First-principles data

When MnSr2O3 (C2/c) (biaxially strained by +2% in the (001) plane) is calculated with DFT (PBEsol) (remark: not the ground state; doubtful), the harmonic mean of the directional hole effective masses is 2.445 m_0.
We ran DFT-LDA on Ge2H2Cl4 (P2_1/c) and found that its harmonic mean of the directional hole effective masses is 1.524 m_0.
We ran revTPSS on Pb2ZrBaO6 (P4mm) (remark: doubtful) and found that its harmonic mean of the directional hole effective masses is 0.684 m_0.
When K2AuCuTe2 (C2/m) is calculated with r2SCAN meta-GGA, the harmonic mean of the directional hole effective masses is 0.364 m_0.
We ran r2SCAN meta-GGA on HgGeSe (Pmn2_1) (remark: doubtful: it relaxed to a cell whose proportions differ from the given one's by over 8%) and found that its harmonic mean of the directional hole effective masses is 0.542 m_0.
When SnZnNa2Te4 (I-4) is calculated with r2SCAN meta-GGA, the harmonic mean of the directional hole effective masses is 0.451 m_0.
We ran PBEsol+D3(BJ) on CS2 (P42/mnm) (at 0.5 GPa) (remark: doubtful) and found that its harmonic mean of the directional hole effective masses is 0.803 m_0.
When C16H16N2S4 (P-1) (under 2 GPa pressure) is calculated with r2SCAN+D3(BJ)-ATM (remark: doubtful), the harmonic mean of the directional hole effective masses is 3.752 m_0.
We ran vdW-DF-cx on SbAs5S3Se6 (Cm) (+3% [100] uniaxial strain) and found that its harmonic mean of the directional hole effective masses is 0.365 m_0.
When CuGa2PSe2 (I-4m2) is calculated with r2SCAN meta-GGA, the harmonic mean of the directional hole effective masses is 0.246 m_0.
We ran r2SCAN meta-GGA on InAlSe2 (I-42d) (at 0.5 GPa) and found that its harmonic mean of the directional hole effective masses is 0.467 m_0.
When hemusite (MoSnCu6S8) (under 6 GPa pressure) is calculated with r2SCAN meta-GGA, the harmonic mean of the directional hole effective masses is 0.494 m_0.
When RuMg2H6 (Fm-3m) (under 6 GPa pressure) is calculated with HSE06 hybrid DFT (remark: doubtful: two programs disagree under PBEsol), the harmonic mean of the directional hole effective masses is 0.886 m_0.
We ran DFT (PBEsol) on Ag4Cd2SnGeS8 (Pm) and found that its harmonic mean of the directional hole effective masses is 0.230 m_0.
When Al3B4N7 (R3m) is calculated with r2SCAN meta-GGA, the harmonic mean of the directional hole effective masses is 0.875 m_0.
We ran r2SCAN+D3(BJ) on 1T-hafnium diselenide (P-3m1) (+3% [1-100] uniaxial strain) and found that its harmonic mean of the directional hole effective masses is 0.557 m_0, its ΔE vs. the undeformed cell is 8.056 meV per atom and its uniaxial stress σ (positive in tension) is 3.453 GPa.